{"formula": "trigonal La3RhAg2In3", "sg": "P31m", "xc": "r²SCAN+SOC", "density of states within about 0.4 eV of the Fermi level [states/eV per atom]": 0.833}
{"formula": "orthorhombic La3Bi2Te", "sg": "Immm", "xc": "LDA", "remark": "doubtful: it includes the strain energy of another functional's geometry", "formation energy [eV/atom]": -1.3}
{"formula": "Sc2AlSi2", "sg": "Immm", "case": "neutral Al vacancy, 40-atom cell", "xc": "HSE06", "density of states within about 0.4 eV of the Fermi level [states/eV per atom]": 0.391}
{"formula": "trigonal Zr6Bi2As", "sg": "P31m", "xc": "TM", "density of states within about 0.4 eV of the Fermi level [states/eV per atom]": 0.845}
{"formula": "orthorhombic MoO3", "sg": "Pnna", "case": "N_O defect (next to 2 Mo), 1 in 24", "xc": "LDA", "net spin moment of the cell [μB]": 1, "largest spin moment on one atom [μB]": 0.760}
{"formula": "1T-PdTe2", "case": "Fe_Pd defect, 1 in 9", "xc": "r²SCAN", "density of states within about 0.4 eV of the Fermi level [states/eV per atom]": 0.443}
{"formula": "Ti2PdAl8", "sg": "P4/mmm", "case": "neutral Ti-on-Pd antisite, 44-atom cell", "xc": "r²SCAN+rVV10", "density of states within about 0.4 eV of the Fermi level [states/eV per atom]": 0.473}
{"formula": "hexagonal Sc4As3Te", "sg": "P6_3/mmc", "xc": "PET-OMat-S (machine-learned potential)", "formation energy [eV/atom]": -1.4}
{"formula": "rhombohedral LaAuGa2", "sg": "R-3m", "case": "Ge_Ga defect, 1 in 16", "xc": "r²SCAN+SOC", "density of states within about 0.4 eV of the Fermi level [states/eV per atom]": 0.419}
{"formula": "LaZnSn", "sg": "P63/mmc", "case": "Hf substituting for La (site 1 of 2), 1 in 12", "xc": "PBEsol", "density of states within about 0.4 eV of the Fermi level [states/eV per atom]": 0.321}
{"formula": "trigonal RbHgGaF6", "sg": "P312", "xc": "HSE06", "calculated widest gap near the Fermi level [eV]": 5.178, "calculated gap between filled and empty levels [eV]": 5.178}
{"formula": "tetragonal Cd3SnSe4", "sg": "I-42m", "case": "Li_Sn defect, 1 in 4", "xc": "LDA", "remark": "doubtful", "net spin moment of the cell [μB]": 0.297, "largest spin moment on one atom [μB]": 0.052}